[rVV10] C₁₂H₁₀Cl₂ZnN₂O₄ (space group P-1, triclinic), same cell size and shape as C₁₂H₁₀Cl₂HgN₂O₄: mh* (harmonic average over directions) = 4.506 m0
[BEEF-vdW] CB4Cl6O (space group R3m) (remark: doubtful): mh* (harmonic average over directions) = 4.398 m0